According to r2SCAN meta-GGA, NiRhPd in Cm has a volume magnetization μ0M of 0.63 T and a spin polarization P at the Fermi energy of -46 %.
According to r2SCAN meta-GGA, Mn1 Nb5 W4 in P4/mmm has a volume magnetization μ0M of 0.066 T and a spin polarization P at the Fermi energy of -16 %.
According to r2SCAN meta-GGA, Cu3 Ni12 V1 in P4/mmm has a volume magnetization μ0M of 0.34 T and a spin polarization P at the Fermi energy of -41 %.
At the r²SCAN+U level, Cr4 Mn5 O12 in P-1 shows a volume magnetization μ0M of 0.20 T.
At the r2SCAN meta-GGA level, La2 Mg1 O40 Ru9 Sr18 in C2/m shows a volume magnetization μ0M of 0.22 T and a spin polarization P at the Fermi energy of -99 %.
At the r2SCAN meta-GGA level, C1 Ce6 Mg23 in Fm-3m shows a volume magnetization μ0M of 0.11 T and a spin polarization P at the Fermi energy of -11 %.
According to r²SCAN+U, Ca1 La7 Mn8 O24 in Pm-3m has a volume magnetization μ0M of 0.77 T and a spin polarization P at the Fermi energy of 100 %.
At the r²SCAN+rVV10 level, As6 Ca3 Pa2 Pu1 in C2/m shows a volume magnetization μ0M of 0.22 T and a spin polarization P at the Fermi energy of 84 %.
According to r²SCAN+U, Cl6 Sr1 Tl1 U1 in P-31c has a volume magnetization μ0M of 0.11 T.
According to r²SCAN+rVV10, As1 Ge1 La4 N1 in Cmcm has a volume magnetization μ0M of 0.069 T and a spin polarization P at the Fermi energy of 27 %.
At the r2SCAN meta-GGA level, Sc3Fe8Zn in R3m shows a volume magnetization μ0M of 1.10 T and a spin polarization P at the Fermi energy of -44 %.
According to r2SCAN meta-GGA, Ga1 Ni5 in Cmmm has a volume magnetization μ0M of 0.41 T and a spin polarization P at the Fermi energy of -50 %.
At the r2SCAN meta-GGA level, Ba3Pt2O7 in Cc shows a volume magnetization μ0M of 0.060 T and a spin polarization P at the Fermi energy of -99 %.
According to r2SCAN meta-GGA, Ni12 Pt1 Sb3 in P4/mmm has a volume magnetization μ0M of 0.12 T and a spin polarization P at the Fermi energy of -58 %.
At the r2SCAN meta-GGA level, TlNpNbO6 in P-31c shows a volume magnetization μ0M of 0.073 T.
According to r²SCAN+rVV10, Cu1 P1 S3 in C2/m has a volume magnetization μ0M of 0.11 T and a spin polarization P at the Fermi energy of -41 %.
According to r2SCAN meta-GGA, Eu1 La1 Pt2 in Amm2 has a volume magnetization μ0M of 0.83 T and a spin polarization P at the Fermi energy of 34 %.
At the r²SCAN+U level, Ir1 Ni2 O6 Zn1 in R3 shows a volume magnetization μ0M of 0.11 T.
At the r²SCAN+U+rVV10 level, Cl6 Cu1 Ra2 in P21/c shows a volume magnetization μ0M of 0.045 T.
According to r2SCAN meta-GGA, Ca1 Cs3 Cu2 F9 in P-3m1 has a volume magnetization μ0M of 0.098 T and a spin polarization P at the Fermi energy of -100 %.
At the r2SCAN meta-GGA level, As4 Mg1 Mn3 Ru3 in P-6m2 shows a volume magnetization μ0M of 0.67 T and a spin polarization P at the Fermi energy of 36 %.
At the r2SCAN meta-GGA level, Mo3 Ti4 in C2/m shows a volume magnetization μ0M of 0.044 T and a spin polarization P at the Fermi energy of 6 %.
At the r²SCAN+U level, Na2CoHfF8 in Cmmm shows a volume magnetization μ0M of 0.21 T.
At the r2SCAN meta-GGA level, Fe1 Pd2 Pt1 in P4/mmm shows a volume magnetization μ0M of 0.92 T and a spin polarization P at the Fermi energy of -41 %.
According to r2SCAN meta-GGA, Sr2ZnSi in Amm2 has a volume magnetization μ0M of 0.022 T and a spin polarization P at the Fermi energy of 24 %.
According to r2SCAN meta-GGA, Al1 Mn3 in Fm-3m has a volume magnetization μ0M of 0.74 T and a spin polarization P at the Fermi energy of -8 %.
At the r2SCAN meta-GGA level, Y3Ni7Rh2 in R-3m shows a volume magnetization μ0M of 0.19 T and a spin polarization P at the Fermi energy of -44 %.
According to r²SCAN+U, Mn1 O6 Pd1 Sr2 in R-3 has a volume magnetization μ0M of 0.30 T.
At the r2SCAN meta-GGA level, Bi1 Hf1 Mg2 O6 in R3 shows a volume magnetization μ0M of 0.097 T.
At the r2SCAN meta-GGA level, Rb2AgF4 in I4/mmm shows a volume magnetization μ0M of 0.087 T and a spin polarization P at the Fermi energy of -72 %.
According to r²SCAN+U, Cr3 Mg1 O13 P3 in P21/m has a volume magnetization μ0M of 0.15 T.
According to r2SCAN meta-GGA, YMnCoSi2 in I-4m2 has a volume magnetization μ0M of 0.53 T and a spin polarization P at the Fermi energy of 68 %.